First-principles data

crystal	space group	case	functional	remark	result
NaPtAsS₂(001)	#4	against: InP	band alignment (HSE06, as a correction to r²SCAN+rVV10)	-	ΔEc relative to InP (HSE06) 1.83 eV; HSE06 VBO for holes coming from InP -0.69 eV; HSE06 min(CBO, VBO) vs. InP -0.69 eV
CaTa₂O₆(010)	#60	against: InP	band alignment (HSE06, as a correction to r²SCAN)	about 0.6 eV more on a face of like energy	ΔEc relative to InP (HSE06) 1.44 eV; limiting band-offset barrier for carriers from InP at the most stable face (HSE06) 1.44 eV
monoclinic LaTaO₄(100)	#14	-	band alignment (HSE06, as a correction to r²SCAN)	-	ΔEc relative to InP (HSE06) 2.31 eV; HSE06 VBO for holes coming from InP 1.39 eV; limiting band-offset barrier for carriers from InP at the most stable face (HSE06) 1.39 eV